First-principles data

[TASK] CeZrSbO6 (space group P312): total magnetic moment per atom = 0.1 μ_B/atom